Calculated properties

tetragonal LaScNb2O8 (I-4); AM05; orientationally averaged effective hole mass (harmonic average) 1.721 m_e
trigonal ordered Cd2PbS1.5Se1.5 (P3m1); rSCAN; orientationally averaged effective hole mass (harmonic average) 1.113 m_e
tetragonal Na2HCl (P4/mbm); DFT-r2SCAN; orientationally averaged effective hole mass (harmonic average) 1.125 m_e
orthorhombic Pb3ZrHf2O9 (Cmmm); PBE+U (remark: doubtful); orientationally averaged effective hole mass (harmonic average) 1.642 m_e
Hf3ZrO8 (I-42m); DFT-PBE (remark: doubtful); orientationally averaged effective hole mass (harmonic average) 1.273 m_e
Ca2SrZr3O9 (P4/mmm); DFT-PBE (remark: doubtful); orientationally averaged effective hole mass (harmonic average) 1.343 m_e
trigonal ordered Cd0.375Zn0.625S (P3m1); DFT-PBEsol; orientationally averaged effective hole mass (harmonic average) 0.542 m_e
rocksalt barium selenide (Fm-3m), uniaxially strained by +3.6% along [111]; RPBE; orientationally averaged effective hole mass (harmonic average) 0.506 m_e
rhombohedral GaBN2 (R3m), 10 GPa; MS2; orientationally averaged effective hole mass (harmonic average) 0.576 m_e
monoclinic ordered Sn0.25Ge0.5Si0.25O2 (C2/m); DFT-r2SCAN; orientationally averaged effective hole mass (harmonic average) 1.392 m_e
monoclinic Tl3AsSe2S (Cm); DFT (LDA) (remark: doubtful: the gap is so narrow that the bands may be inverted); orientationally averaged effective hole mass (harmonic average) 0.280 m_e
orthorhombic ordered ZnS0.25Se0.5Te0.25 (Amm2); DFT (LDA); orientationally averaged effective hole mass (harmonic average) 0.208 m_e; polycrystalline shear modulus in the Voigt-Reuss-Hill approximation 30.19 GPa; E_VRH 79.00 GPa; VRH Poisson's ratio 0.308; polycrystalline longitudinal sound velocity 4.489 km/s
In2GaAlO6 (P-6m2); DFT-PBEsol (remark: doubtful); orientationally averaged effective hole mass (harmonic average) 1.758 m_e
α-vanadium pentoxide; DFT-PBE; orientationally averaged effective hole mass (harmonic average) 3.324 m_e
Cd2HgF6 (C2/m); DFT-PBEsol (remark: doubtful); orientationally averaged effective hole mass (harmonic average) 8.236 m_e
tetragonal lead scandium tantalate (Pb2ScTaO6) (P4/mmm); DFT-PBEsol (remark: doubtful); orientationally averaged effective hole mass (harmonic average) 0.487 m_e
rhombohedral ScInSe2Te (R3m); PBE+D3(BJ) (remark: doubtful: the gap is so narrow that the bands may be inverted); orientationally averaged effective hole mass (harmonic average) 0.404 m_e
orthorhombic B4N3P (Amm2); DFT-r2SCAN (remark: doubtful); orientationally averaged effective hole mass (harmonic average) 0.452 m_e
tetragonal ordered Zn0.8Hg0.2S (I-4m2); DFT (LDA); orientationally averaged effective hole mass (harmonic average) 0.339 m_e; polycrystalline shear modulus in the Voigt-Reuss-Hill approximation 27.71 GPa; E_VRH 74.76 GPa; elastic stiffness coefficient c11 127.4 GPa; elastic stiffness coefficient c12 45.97 GPa
trigonal tin nitride (Sn3N4) (P31c); DFT-r2SCAN (remark: doubtful); orientationally averaged effective hole mass (harmonic average) 1.492 m_e
tetragonal LiYO2 (I41/amd); TPSS (remark: doubtful); orientationally averaged effective hole mass (harmonic average) 0.929 m_e
hexagonal lithium niobite (LiNbO2) (P63/mmc), +2% equibiaxial strain in (11-20); DFT-PBEsol; orientationally averaged effective hole mass (harmonic average) 0.664 m_e; strain-induced change in total energy 7.472 meV/atom; average of the two in-plane principal stresses (tension taken as positive) 6.621 GPa
YScO3 (P2/m), +1% biaxial strain in the (001) plane, other dimensions held; DFT-PBE; orientationally averaged effective hole mass (harmonic average) 0.928 m_e; strain-induced change in total energy 2.056 meV/atom; average of the two in-plane principal stresses (tension taken as positive) 2.881 GPa
orthorhombic ordered Hf0.25Zr0.75O2 (Pmmm), using the HfTi3O8 cell parameters; DFT-PBEsol; orientationally averaged effective hole mass (harmonic average) 1.805 m_e
tetragonal LaSi2TaO8 (I-4m2); DFT-PBEsol (remark: doubtful); orientationally averaged effective hole mass (harmonic average) 1.221 m_e
monoclinic Sc4GeO8 (C2/m); DFT-r2SCAN (remark: doubtful); orientationally averaged effective hole mass (harmonic average) 6.674 m_e
rhombohedral ordered GaP0.2As0.8 (R3m); DFT-PBEsol; orientationally averaged effective hole mass (harmonic average) 0.097 m_e
Na3GaF6 (Fm-3m), on the lattice of Na3InF6; DFT-PBEsol (remark: doubtful); orientationally averaged effective hole mass (harmonic average) 4.019 m_e
HfSi5C6 (P3m1); DFT-PBEsol; orientationally averaged effective hole mass (harmonic average) 0.456 m_e
YScAlN3 (Imm2); AM05; orientationally averaged effective hole mass (harmonic average) 0.377 m_e
tetragonal SrPbTi2O6 (P4/mmm), +2.4% equibiaxial strain in (001); DFT-PBE (remark: doubtful); orientationally averaged effective hole mass (harmonic average) 1.791 m_e
hafnium disulfide (HfS2), two-dimensional structure; DFT-PBE; orientationally averaged effective hole mass (harmonic average) 0.260 m_e